Within PBEsol on r²SCAN+rVV10 geometries, a free-standing (001) film of 6 cation layers cut from polar orthorhombic (Pca21) ZrO2 (polar axis c, at +1.5% biaxial strain, with 1 × (OH⁻ added on the positive face and H⁺ added on the negative face) per 27 Å² cell) (remark: not checked against measurements; sensitive to the arrangement of H) is found to have a vacuum level at the polarization's positive face minus that at its negative face of 0.23 eV.

Within r²SCAN on r²SCAN+rVV10 geometries, a substrate-free HfO₂ film with a thickness of 4 cation layers, cut parallel to the (001) plane of the polar Pca21 crystal (polar axis: c, cell area: 26 Å², adsorbed H₂O: 2 per face, H⁺ moved from positive to negative face: 1) (remark: not checked against measurements; sensitive to the arrangement of H) is found to have a vacuum level at the polarization's positive face minus that at its negative face of 0.55 eV.

Within r²SCAN+rVV10, a substrate-free Hf₀.₅Zr₀.₅O₂ film with a thickness of 6 cation layers, cut parallel to the (111) plane of the polar Pca21 crystal (polar axis along c, alternating Hf and Zr planes, 1 OH⁻ adsorbed on the positive surface and 1 H⁺ on the negative surface per 45 Å² cell) (remark: not checked against measurements; sensitive to the arrangement of H) is found to have a vacuum level at the polarization's positive face minus that at its negative face of 0.64 eV and a change in ionisation energy from the bare film (from the bulk band edge, mean of both faces) of -0.59 eV.